| compound | symmetry | method | remark | ΔH_mix relative to Ba4Au2O (I4/mmm) and Sr4Au2O (I4/mmm) [meV atom⁻¹] |
|---|---|---|---|---|
| tetragonal Au2Sr2Ba2O | I4/mmm | MACE-MPA-0 (machine-learned potential) | doubtful: the cell and its end members may not have kept one structure | 72.89 |